PBEsol predicts that Se on O's site in ZnInGaO4 (R3m) (ordered model, (1 Ga + 3 Zn)-coordinated O site, neutral) (remark: its small supercell probably lowers the symmetry) has a Se–Zn interatomic distance (3 closest Zn neighbours) of 2.31 angstrom, a Se–Zn bond-stretching stiffness for each of the 3 Zn atoms closest to Se of 7.5 eV/Å², a d(Se–Ga) to the closest Ga atom of 2.36 angstrom and a Se–Ga stretching force constant for the nearest Ga atom of 7.6 eV/Å².